Simulation summary

At the DFT (r2SCAN) level, ordered Mg0.25Cd0.75Se0.75S0.25 [R3m] shows a static dielectric constant κ of 8.8.